First-principles data

According to r2SCAN+rVV10 with HSE06 band edges, In4Te3(010) on an YPtSb(110) substrate has a valence offset (film less substrate) of -0.727 eV and a conduction offset (film less substrate) of -0.903 eV. According to r2SCAN+rVV10, P4/mmm TiAl(101) on Pm-3m Ca3PN(100), fit 4 has a shortest distance across of 1.84 Å and an interface dipole of 2.68 eV. According to r2SCAN+rVV10 with HSE06 band edges, cubic PbTiO3(100) on a Cu2ZnSiTe4(001) substrate has a valence offset (film less substrate) of -2.20 eV and a conduction offset (film less substrate) of -0.367 eV. At the r2SCAN+rVV10 level, a MgAg(100)/rhombohedral LaAlO3(01-12) junction shows a shortest distance across of 1.94 Å. According to r2SCAN+rVV10, monolayer MoS2 stacked on monolayer PdSe2 has a binding energy of 15.9 meV/Å², a spacing of 3.29 Å and an interface dipole of 0.0546 eV. At the r2SCAN+rVV10 level, Fm-3m Rh(110) on R-3m B6P(01-12) shows a shortest distance across of 1.96 Å and an interface dipole of -0.306 eV. At the HSE06 with spin–orbit coupling level, Si0.5Ge0.5/Si on a (110) Si substrate shows an electron barrier from the first layer into the second of -0.110 eV, a hole barrier from the first layer into the second of 0.539 eV, a calculated first layer's gap of 0.693 eV and a calculated second layer's gap of 1.12 eV. As measured, the interface of Si with Si0.5Ge0.5 has a conduction band offset of 0.165 eV (Si0.5Ge0.5's edge is the higher, film, strain-symmetrized pseudomorphic superlattice, approximate, temperature-dependent I-V transport) and a valence band offset of 360 meV (Si0.5Ge0.5's edge is the higher, film, strained, on unstrained Si (y = 0), error 60 meV, in situ x-ray photoemission). According to r2SCAN+rVV10, a NdN(100)/Cu2ZnSnS4(100) junction has a work of separation of 1.44 J/m², a shortest distance across of 1.74 Å and an interface dipole of -2.06 eV. At the r2SCAN+rVV10 level, an Ag(110)/BiScO3(010) junction (remark: this method failed a lab check: work of separation) shows a work of separation of 0.964 J/m². According to r2SCAN+rVV10 with HSE06 band edges, P63/mmc GaSe(0001) on R-3m Ge4As2Te7(0001) has a valence offset (film less substrate) of -0.866 eV. According to r2SCAN+rVV10, a ScNiBi(110)/AlSb(110) junction has a work of separation of 1.90 J/m², a shortest distance across of 2.56 Å and an interface dipole of -0.0950 eV. At the r2SCAN+rVV10 with HSE06 band edges level, Pa-3 PtAs2(100) on Fdd2 Ba3P4(110) shows a conduction offset (film less substrate) of 0.0531 eV. At the r2SCAN+rVV10 level, the YF3(111) (β-YF3 type)–Rh(111) interface shows a spacing of 2.00 Å. According to r2SCAN+rVV10, a HfC(100)/CsGeI3(11-20) junction has a shortest distance across of 3.03 Å and an interface dipole of 0.219 eV. At the r2SCAN+rVV10 level, a V2AlC(0001)/Ge2Sb2Te5(0001) junction shows a shortest distance across of 2.55 Å and an interface dipole of 0.775 eV. According to r2SCAN+rVV10, Pm-3m CsAu(110) on R-3c Ba3W2O9(01-12) has a work of separation of 0.521 J/m², a shortest distance across of 2.83 Å and an interface dipole of -0.498 eV.